- CuZn(SO4)2 [P21/c]: r2SCAN meta-GGA Cu-projected mean phonon frequency 193 cm-1, Zn-projected mean phonon frequency 163 cm-1, S-projected mean phonon frequency 686 cm-1, O-projected mean phonon frequency 522 cm-1
- ganomalite (Ca₅Pb₉MnSi₉O₃₃): r²SCAN+U Ca-projected mean phonon frequency 207 cm-1, Pb-projected mean phonon frequency 84 cm-1, Mn-projected mean phonon frequency 177 cm-1, Si-projected mean phonon frequency 580 cm-1, O-projected mean phonon frequency 454 cm-1
- FrNiAlF₆ [Imma, No. 74]: r²SCAN+U Fr-projected mean phonon frequency 46 cm-1, Ni-projected mean phonon frequency 236 cm-1, Al-projected mean phonon frequency 462 cm-1, F-projected mean phonon frequency 318 cm-1
- Rb2Nb6VCl18 [R-3]: r²SCAN+U Rb-projected mean phonon frequency 60 cm-1, Nb-projected mean phonon frequency 212 cm-1, V-projected mean phonon frequency 172 cm-1, Cl-projected mean phonon frequency 199 cm-1
- Ag2Al2Te3S [C2]: r²SCAN+rVV10 Ag-projected mean phonon frequency 75 cm-1, Al-projected mean phonon frequency 291 cm-1, Te-projected mean phonon frequency 111 cm-1, S-projected mean phonon frequency 249 cm-1
- Ba2YBiO6 [C2/m]: r2SCAN meta-GGA Ba-projected mean phonon frequency 93 cm-1, Y-projected mean phonon frequency 205 cm-1, Bi-projected mean phonon frequency 169 cm-1, O-projected mean phonon frequency 349 cm-1
- ScSbO₄ [P2₁/c, No. 14]: r2SCAN meta-GGA Sc-projected mean phonon frequency 271 cm-1, Sb-projected mean phonon frequency 241 cm-1, O-projected mean phonon frequency 463 cm-1
- sodium octafluoroprotactinate(V) [I4/mmm, No. 139]: r2SCAN meta-GGA Na-projected mean phonon frequency 180 cm-1, Pa-projected mean phonon frequency 153 cm-1, F-projected mean phonon frequency 279 cm-1
- alpha-PbO2-type GeO2 [Pbcn]: r2SCAN meta-GGA Ge-projected mean phonon frequency 287 cm-1, O-projected mean phonon frequency 541 cm-1
- Rb₂Gd₄Cu₄S₉ [C2/m, No. 12]: r2SCAN meta-GGA Rb-projected mean phonon frequency 85 cm-1, Gd-projected mean phonon frequency 109 cm-1, Cu-projected mean phonon frequency 103 cm-1, S-projected mean phonon frequency 234 cm-1
- barium hexagallate [P6₃mc, No. 186]: r2SCAN meta-GGA Ba-projected mean phonon frequency 114 cm-1, Ga-projected mean phonon frequency 240 cm-1, O-projected mean phonon frequency 477 cm-1
- Mg2Pt [I4/mcm]: r2SCAN meta-GGA Mg-projected mean phonon frequency 225 cm-1, Pt-projected mean phonon frequency 99 cm-1